First-principles data

compound  space group  case  method  lowest optical phonon frequency at Γ (imaginary shown as negative) [1/cm]
Al2NP  R3m  uniaxial strain ∥ [1-100]: -0.8%  r2SCAN+D3(BJ)-ATM  160.2
strontium disilicide  P-3m1  -  PET-OMAD-S (machine-learned potential)  158.1
ordered Ge0.9Si0.1  I-4m2  -  GFN1-xTB (tight binding)  50.05
ordered Mg0.5Cd0.5Se  R3m  at the lattice parameters of MgZnSe2  RPBE  35.33
NaRb3H4  Pmmm  -  DFT-PBE  -249.6
ordered InTe0.5Se0.5  -  freestanding sheet, +1% equibiaxial in-plane strain  DFT-PBE  31.91
ordered GaSe0.5S0.5  -  freestanding sheet  CHGNet 0.3.0 (machine-learned potential)  15.83
AgCuIn2  Pmm2  -  DFT-PBEsol  38.09